An O atom (bonded to 3 Ga; 3.86 Å from the defect) at interstitial H (charge -1; as H on metal; nearest metals Ga at 1.6 Å, Ga at 2.7 Å, Zn at 3.0 Å, Zn at 3.0 Å and Ga at 3.1 Å) in amorphous Ga-Zn oxide (Ga:Zn = 2:1) was studied in r2SCAN meta-GGA (remark: such values missed their lab check; a learned potential made the glass; usually not the lowest form at this charge), where its ¹⁷O NMR quadrupolar coupling parameter C_Q equals 4.00 MHz and its η (EFG) equals 0.49. gaseous AlMe(NH3) (name: ammine(methyl)aluminium) was studied in binary-encounter-Bethe (BEB) theory on G0W0 levels//ωB97X-D3(BJ) (remark: this method missed its lab check), where its maximum total electron-impact ionization cross section equals 11.4 Å². Within DD-PBE0 on HSE06 geometries, Mn on La's site in hexagonal La2O3 (space group P-3m1) (charge +1, spin 3/2, about Cs symmetry, nucleus: Mn with 4 O at 1.76 to 1.83 Å, part of the defect and with the most spin) (remark: this charge is never the stable one) is found to have a N↑ − N↓ in the atom's Voronoi cell of 2.778 electrons. Within r2SCAN+rVV10//rev-vdW-DF2, the reaction Ru(CH2CHCHCH2)(PhEt)(g) + 6 N2H4(g) → Ru(s) + 12 HCN(g) + 14 H2(g) (PhEt: ethylbenzene) (remark: this method missed its lab check, putting depositions too far uphill) is found to have a ZPE-uncorrected reaction energy (electronic energies only) of 16.12 eV, a reaction free energy at 200 °C with each gas at 1 bar of -0.47 eV, a reaction free energy at 300 °C with each gas at 1 bar of -3.13 eV and a reaction free energy at 400 °C with each gas at 1 bar of -5.83 eV. Within r2SCAN with HSE06 band edges, a Fe_B center in monoclinic Al7BN8 (space group #8) (ordered phase of the alloy, optimal growth conditions for incorporation, chemical potentials of 0 eV (Fe) and -1.72 eV (B) relative to their elemental references) (remark: the host itself is unstable; the chemical potentials are unsure; not checked against measurements) is found to have an E_form (EF at midgap) of -1.14 eV. Within r2SCAN meta-GGA, hydrogen interstitial (H_i) in amorphous Sn-Zn oxide with Sn:Zn = 1:1 (H attached to Zn (1.58 Å) and a second Zn (1.67 Å), 2.47 Å from the closest O, charge state q = -1) (remark: a learned potential made the glass; this method's wavenumbers just missed their lab check) is found to have a top harmonic frequency among the H vibrations of 1908 cm-1 and a Bader charge of the hydrogen atom of -0.41 e. The band of the scissor of BH2 bonded to two Ge (one mode per cell) at the reacting site after the step B2H6(g) → BH3* + BH3(g) (at two bonded surface atoms (bare Ge and bare Ge)) on otherwise hydrogen-terminated Ge(110) surface (cell covering 1.4 square nanometres) was studied in rev-vdW-DF2 (remark: the product may have lower forms), where its harmonic frequency equals 1027 cm-1. Within r2SCAN meta-GGA, the B_Ga–Be_Ga center in GaN (ground-state configuration in each charge state) (remark: the pair may not be bound; not checked against measurements) is found to have a V_rel (q = -1, EF = VBM) of -19.8 Å^3, a trace of the relaxation volume tensor for q = -1, EF at the CBM of -25.5 Å^3, a rate of change of the formation energy with equibiaxial tensile strain in (001), charge -1, Fermi level at the top of the valence band of 419 meV/%, a strain derivative of the defect formation energy for uniaxial stress along [100] (tensile strain positive), charge state -1, EF at the VBM, minimum over defect orientations of 135 meV/% and a max ∂E_form/∂ε for [100] uniaxial stress, tension positive, maximum taken over orientations, charge state q = -1, εF = VBM of 145 meV/%. iodine loss from adsorbed SiClI3 (SiClI3* → SiClI2* + I*) on the Ni/Si-terminated NiSi(010) slab with bulk axes b < a < c was studied in harmonic transition-state theory on r2SCAN+rVV10//rev-vdW-DF2 (remark: the same calculation in rev-vdW-DF2 missed its lab check on barriers; it probably has a faster way to split; no saddle, as the path falls straight to the products; a reactant or product has no intact minimum), where its common logarithm of the rate constant of the back reaction in s⁻¹ per site, at 300 °C and unit coverages equals 1.2. Within rev-vdW-DF2, the band of the torsion of OH bonded to Mo (the lower in wavenumber of 2 such; one mode per cell) at the reacting site after the step O-MoCl3(OH)* + H2O → O-MoCl2(OH)2* + HCl (earlier: MoCl5 binds at O-H and loses Cl as HCl, then H2O replaces the grafted group's Cl with OH, releasing HCl) on α-cristobalite SiO2(101) with 4.9 single silanols per nm² (1.6 nm² cell) (remark: such values missed their lab check in r2SCAN+rVV10; the product may have lower forms) is found to have a harmonic frequency of 466 cm-1. a single Al adatom at a close-packed step of Ir(100) was studied in r2SCAN+rVV10 (remark: this method missed its lab check on metal adatoms), where its adsorption energy of the adatom attached to the step from the lower terrace, free-atom reference (negative = bound) equals -6.275 eV. The V_W–H_i center in tungstenite (WS2) (space group #194) (2H structure with measured lattice constants, Cs-symmetric defect in charge state 0) was studied in RPBE, where its bond length r(H–S) in the defect centre equals 1.361 Å.